| formula | space group | case | functional | remark | result |
|---|---|---|---|---|---|
| Re5Al | Cmmm | - | MS-B86bl | - | ΔE_f 0.1 eV/atom |
| KNaZnCdBiSb | P3m1 | - | PET-OMAD-S (machine-learned potential) | without LO-TO splitting | highest-frequency Γ mode without LO–TO splitting 164 cm⁻¹ |
| BaSr₃SeTe₃ | Amm2, no. 38 | under biaxial strain of +2% in the (010) plane | HSE06 | - | longest Ba–neighbour distance in the first coordination sphere 3.524 Å; perpendicular strain ε_⊥ along the (010) normal -0.592 % |
| FePtCu | Imm2 | spins up-up-down | PBEsol | - | N(E) within ~0.4 eV of E_F 0.885 states/eV per atom; spin polarization near the Fermi level -6.61 %; largest single-site spin moment (m_max) 2.855 Bohr magnetons; total energy with respect to the ferromagnetically initialised state 150.2 meV per Fe atom |